Formula; Space group; Functional; Result
calcium germanide (CaGe); #63; DFT (r2SCAN); "percent change in lattice parameter a per 1% change in volume 0.33; percentage b-axis strain at 1% volumetric strain 0.36; Δc/c (%) per 1% ΔV/V 0.31"
ZnAlON; Pmc21; DFT (r2SCAN); "percent change in lattice parameter a per 1% change in volume 0.33; percentage b-axis strain at 1% volumetric strain 0.35; Δc/c (%) per 1% ΔV/V 0.32"
Ba2Mn2Sb2O; #194; r2SCAN+rVV10; "percent change in lattice parameter a per 1% change in volume 0.29; Δc/c (%) per 1% ΔV/V 0.43"
scandium sulfide (Sc2S3); #70; DFT (r2SCAN); "percent change in lattice parameter a per 1% change in volume 0.36; percentage b-axis strain at 1% volumetric strain 0.35; Δc/c (%) per 1% ΔV/V 0.29"
copper niobium oxide (Cu2Nb8O21); #12; DFT (r2SCAN); "percent change in lattice parameter a per 1% change in volume 0.34; percentage b-axis strain at 1% volumetric strain 0.29; Δc/c (%) per 1% ΔV/V 0.36"
K4EuP2S8; Ibam; r2SCAN+rVV10; "percent change in lattice parameter a per 1% change in volume 0.31; percentage b-axis strain at 1% volumetric strain 0.43; Δc/c (%) per 1% ΔV/V 0.26"
stannite Cu2BeSnS4; -; DFT (r2SCAN); "percent change in lattice parameter a per 1% change in volume 0.33; Δc/c (%) per 1% ΔV/V 0.35"
Hf2CN; #166; DFT (r2SCAN); "percent change in lattice parameter a per 1% change in volume 0.33; Δc/c (%) per 1% ΔV/V 0.34"
ordered Sc0.25Ga0.75N; #8; DFT (r2SCAN); "percent change in lattice parameter a per 1% change in volume 0.35; percentage b-axis strain at 1% volumetric strain 0.33; Δc/c (%) per 1% ΔV/V 0.31"
YScS3; Pnma; DFT (r2SCAN); "percent change in lattice parameter a per 1% change in volume 0.15; percentage b-axis strain at 1% volumetric strain 0.44; Δc/c (%) per 1% ΔV/V 0.40"
Ca4RuO6; R-3c; DFT (r2SCAN); "percent change in lattice parameter a per 1% change in volume 0.39; Δc/c (%) per 1% ΔV/V 0.22"
La-Pt compound La3Pt4; #148; DFT (r2SCAN); "percent change in lattice parameter a per 1% change in volume 0.38; Δc/c (%) per 1% ΔV/V 0.23"
Ag2MgSiS4; #82; DFT (r2SCAN); "percent change in lattice parameter a per 1% change in volume 0.32; Δc/c (%) per 1% ΔV/V 0.37"
cesium manganese chloride (CsMnCl3); #166; r2SCAN+U+rVV10; "percent change in lattice parameter a per 1% change in volume 0.37; Δc/c (%) per 1% ΔV/V 0.26"
NaEr(PO4)F; C2/m; DFT (r2SCAN); "percent change in lattice parameter a per 1% change in volume 0.34; percentage b-axis strain at 1% volumetric strain 0.31; Δc/c (%) per 1% ΔV/V 0.35"
NiFeO(PO4); Pnma; r2SCAN+U; "percent change in lattice parameter a per 1% change in volume 0.33; percentage b-axis strain at 1% volumetric strain 0.20; Δc/c (%) per 1% ΔV/V 0.46"
ordered InSe0.75S0.25; #186; r2SCAN+rVV10; "percent change in lattice parameter a per 1% change in volume 0.18; Δc/c (%) per 1% ΔV/V 0.64"
ytterbium ruthenium phosphide (YbRu2P2); #139; DFT (r2SCAN); "percent change in lattice parameter a per 1% change in volume 0.22; Δc/c (%) per 1% ΔV/V 0.56"
Mn2CoGa; Imm2; DFT (r2SCAN); "percent change in lattice parameter a per 1% change in volume 0.26; percentage b-axis strain at 1% volumetric strain 0.36; Δc/c (%) per 1% ΔV/V 0.38"
Ti-W compound TiW; #65; DFT (r2SCAN); "percent change in lattice parameter a per 1% change in volume 0.35; percentage b-axis strain at 1% volumetric strain 0.35; Δc/c (%) per 1% ΔV/V 0.30"
rubidium oxide (RbO3); #14; DFT (r2SCAN); "percent change in lattice parameter a per 1% change in volume 0.40; percentage b-axis strain at 1% volumetric strain 0.46; Δc/c (%) per 1% ΔV/V 0.33"
barite-type BaBeF4; -; DFT (r2SCAN); "percent change in lattice parameter a per 1% change in volume 0.23; percentage b-axis strain at 1% volumetric strain 0.48; Δc/c (%) per 1% ΔV/V 0.29"
scandium selenide (ScSe2); #12; DFT (r2SCAN); "percent change in lattice parameter a per 1% change in volume 0.57; percentage b-axis strain at 1% volumetric strain 0.28; Δc/c (%) per 1% ΔV/V 0.20"
tantalum vanadium carbide (TaVC2); #166; DFT (r2SCAN); "percent change in lattice parameter a per 1% change in volume 0.34; Δc/c (%) per 1% ΔV/V 0.32"